* monoclinic HfO2 [P2_1/c, No. 14], C–Si complex (C(O)–Si(Hf)), charge +3, spin 1/2, on the O site with 3 Hf at a mean 2.08 Å, about C1 symmetry, nucleus: Hf with 7 O at 2.02 to 2.32 Å, 3.35 Å from the atom with the most spin: HSE06 (remark: the isotropic part lacks core polarization) principal component of A(¹⁷⁷Hf) with the smallest absolute value 9.12 MHz, ¹⁷⁷Hf principal hyperfine coupling constant (middle by magnitude) 9.27 MHz, ¹⁷⁷Hf principal hyperfine coupling constant (largest in magnitude) 11.7 MHz
* ordered Hf0.5Zr0.5O2 [Pc, No. 7], Ti-on-Hf substitution, polar orthorhombic phase, Hf and Zr in alternate (001) planes, charge +1, spin 1/2, about C1 symmetry, nucleus: Hf with 7 O at 2.02 to 2.52 Å, 4.66 Å from the atom with the most spin: HSE06 (remark: hardly checked against measurements for such a metal; a lower, rearranged state exists; the isotropic part lacks core polarization) principal component of A(¹⁷⁷Hf) with the smallest absolute value -0.45 MHz, ¹⁷⁷Hf principal hyperfine coupling constant (middle by magnitude) -3.53 MHz, ¹⁷⁷Hf principal hyperfine coupling constant (largest in magnitude) -3.62 MHz
* α-quartz SiO2 [P3221], Hf on Si's site next to interstitial H, charge 0, spin 1/2, about C1 symmetry, nucleus: Hf with 4 O at 1.91 to 1.93 Å and 1 H at 2.34 Å, part of the defect, 2.34 Å from the atom with the most spin: HSE06 (remark: this charge is never the stable one; the isotropic part lacks core polarization) principal component of A(¹⁷⁷Hf) with the smallest absolute value -4.90 MHz, ¹⁷⁷Hf principal hyperfine coupling constant (middle by magnitude) -5.30 MHz, ¹⁷⁷Hf principal hyperfine coupling constant (largest in magnitude) 7.51 MHz
* HfSiO4 [I41/amd], vacancy of Si, charge -1, spin 1/2, about C1 symmetry, nucleus: Hf with 8 O at 2.08 to 2.26 Å, 3.08 Å from the atom with the most spin: HSE06 (remark: the isotropic part lacks core polarization) principal component of A(¹⁷⁷Hf) with the smallest absolute value -3.54 MHz, ¹⁷⁷Hf principal hyperfine coupling constant (middle by magnitude) -4.90 MHz, ¹⁷⁷Hf principal hyperfine coupling constant (largest in magnitude) -5.37 MHz